* HfS2Cl2, iodine dopant on a chlorine site (ICl) in a sheet, 1 in 12: PBEsol substitutional energy 1.00 eV
* monoclinic calcium monoaluminate in P2_1/m, cadmium dopant on a calcium site (CdCa), 1 in 4: r2SCAN+rVV10 substitutional energy 4.47 eV
* tetragonal Sc4AsS4 in I4/m, gallium dopant on an arsenic site (GaAs), 1 in 4: r2SCAN substitutional energy 2.51 eV
* δ-Al3Pd2 in P-3m1, lutetium dopant on a palladium site (LuPd), 1 in 12: HSE06 substitutional energy 3.65 eV
* tetragonal Co3Ru3WTi in P-4m2, hafnium dopant on a titanium site (HfTi), 1 in 4: PET-OMAD-S (machine-learned potential) substitutional energy 0.15 eV
* tetragonal Au2YMg2 in I4/mmm, silver dopant on a gold site (AgAu), 1 in 10: SevenNet-l3i5 (machine-learned potential) substitutional energy 1.12 eV
* hcp Y in P63/mmc, Zr substituting for Y, 1 in 36: HSE06 substitutional energy 0.42 eV
* 2H-tantalum(IV) selenide, magnesium dopant on a tantalum site (MgTa), 1 in 8: SG4 (remark: doubtful: it includes the strain energy of another functional's geometry) substitutional energy 1.88 eV
* trigonal ZnCdMgSe3 in P3m1, arsenic dopant on a selenium site (AsSe) (next to 1 Cd and 3 Mg), 1 in 12: PBEsol+D3(BJ) (remark: doubtful: it includes the strain energy of another functional's geometry) substitutional energy 2.67 eV
* orthorhombic AgBa2O3 in Immm, nitrogen dopant on an oxygen site (NO) (next to 2 Ag), 1 in 15: r2SCAN substitutional energy 4.30 eV
* stishovite (SiO2) in P42/mnm, Cr substituting for Si, 1 in 16: r2SCAN+rVV10 substitutional energy 2.79 eV
* rhombohedral Al6C3N2 in R-3m, fluorine dopant on a nitrogen site (FN), 1 in 8: HSE06 substitutional energy 0.15 eV
* chalcopyrite CuGaS2 in I-42d, Au substituting for Ga, 1 in 8: PET-OMat-S (machine-learned potential) substitutional energy 2.23 eV
* trigonal ordered Sn0.3125Ge0.4375Si0.25 in P3m1, aluminum dopant on a tin site (AlSn) (next to 3 Si and 1 Sn), 1 in 15: LDA (remark: doubtful: it includes the strain energy of another functional's geometry) substitutional energy -0.12 eV
* cubic Co7Zr4Ge6 in Im-3m, calcium dopant on a zirconium site (CaZr), 1 in 8: HSE06 substitutional energy 0.94 eV
* Zr6GaBi in Pm-3, Hg substituting for Ga, 1 in 4: r2SCAN+SOC (remark: doubtful: it includes the strain energy of another functional's geometry) substitutional energy 0.11 eV